{"formula": "monoclinic BeAlSiO₄(OH)", "sg": "No. 14", "xc": "HSE06 hybrid DFT", "calculated least direct gap [eV]": 7.67}